Calculated properties

Task: estimate the EAM (force field) result for Fe7Co2Al3 in Immm, #71 (Immm configuration, 67% heteroatomic pairs).
Answer: volume 12.4 Å³ per atom